crystal; space group; functional; ΔH_f [eV atom⁻¹]
ScAlN2; Pmc21; DFT (PBEsol); -1.6
CeNiAs; P63/mmc; DFT (PBEsol); -1.0
cobalt antimony sulfide; Pca21; DFT (r2SCAN); -0.4
chalcopyrite magnesium germanium arsenide; -; DFT (PBEsol); -0.2